DFT results

Ag5Au2Al (Pbam) by r²SCAN => imaginary part of the interband dielectric function at 0.5 eV 124, imaginary part of the interband dielectric function at 0.75 eV 52, imaginary part of the interband dielectric function at 1 eV 26, imaginary part of the interband dielectric function at 1.25 eV 12, imaginary part of the interband dielectric function at 1.5 eV 7.6, imaginary part of the interband dielectric function at 2 eV 7.8
CaAl2S4 (Fddd) by r²SCAN => mean Bader basin volume V_Bader of Ca 14.3 Å^3, mean Bader basin volume V_Bader of Al 5.1 Å^3, mean Bader basin volume V_Bader of S 32.0 Å^3
Co3Ta2Si (P6_3/mmc) by r²SCAN => mean Bader basin volume V_Bader of Ta 13.5 Å^3, mean Bader basin volume V_Bader of Co 11.9 Å^3, mean Bader basin volume V_Bader of Si 12.3 Å^3
C14H14N4O6 (P-1) by HSE06 => calculated energy gap 2.61 eV